DFT results

Task: estimate the r2SCAN meta-GGA result for BeCdHgTe3 in P3m1.
Answer: electron effective mass 0.08 electron masses

Q: What does r²SCAN+D3(BJ) give for TiSn₃TeSe₇ in Cm?
A: The mean distance from the Sn site to its 6 nearest neighbours is 2.736 Å.

Task: estimate the PBEsol+SOC result for Co₂BaGe in P6₃/mmc (at a pressure of 6 GPa).
Answer: theoretical band gap 0.00 eV

Task: estimate the DFT (PBEsol) result for Zr₃HfP₄ in P6̄m2 (P6̄m2 site ordering, fraction of unlike pairs = 15%).
Answer: volume 18.0 Å³ per atom

Q: What does r2SCAN meta-GGA give for AlCu₂Ag in Pm?
A: The formation energy is -0.01 eV per atom.

Task: estimate the HSE06 hybrid DFT result for Sc₂Na₂As₂O in I4/mmm (+3.6% [001] uniaxial strain) (remark: doubtful).
Answer: theoretical band gap 0.28 eV

Q: What does PBE+U give for Bi₂ZnGd₂ in Ibam?
A: The largest spin moment on one atom is 6.980 μB.

Task: estimate the HISS result for WVO₄ in Pmn2₁ (remark: doubtful: it relaxed to a cell whose proportions differ from the given one's by over 8%).
Answer: theoretical band gap 2.79 eV

Task: estimate the v2-sregTM result for 4H-zinc sulphide (biaxially strained by +0.5% in the (112̄0) plane).
Answer: onset of strong absorption (10 per μm) 3.793 eV, reflectance at 589 nm 20.11 %, refractive index at 589 nm 2.626, extinction coefficient at 589 nm 0.001, refractive index at 193 nm 2.372 and extinction coefficient at 193 nm 2.128
Measurements on unstrained ZnS (phase not stated) find a refractive index of 2.356 (Ag-activated).

Task: estimate the DD-RSH-CAM result for C₁₆H₁₀ZnN₄O₂ in P1̄ (at a pressure of 2 GPa).
Answer: theoretical band gap 4.36 eV

Q: What does r²SCAN0 give for CdCuAgSiS₄ in I4̄ (remark: doubtful: the cell isn't fully relaxed)?
A: The theoretical band gap is 3.13 eV.

Q: What does DFT (PBEsol) give for epsilon-bismuth(III) oxide?
A: The median energy of the optical transitions is 5.657 eV.

Q: What does DFT (PBEsol) give for Ni4Se in I-42m (on the lattice of Pd4Se)?
A: The mean distance to the nearest neighbour is 2.382 Å and the mean distance from the Ni site to its 12 nearest neighbours is 2.840 Å.

Q: What does SevenNet-l3i5 (machine-learned potential) give for CrHfZrC in P6̄m2?
A: The bulk modulus is 137 GPa.

Q: What does DFT (PBEsol) give for IrSc₂Mg in P4/mmm (+1% (110) biaxial strain, out-of-plane dimension fixed)?
A: The density of states within about 0.2 eV of the Fermi level is 0.626 states/eV per atom, the mean Fermi velocity is 3.863 10⁵ m/s, the energy relative to the unstrained cell is 1.833 meV/atom and the mean in-plane stress, positive in tension is 1.574 GPa.

Q: What does DFT (PBEsol) give for CoHoC in P4₂/mmc (at a pressure of 2.5 GPa)?
A: The volume is 14.2 Å³ per atom.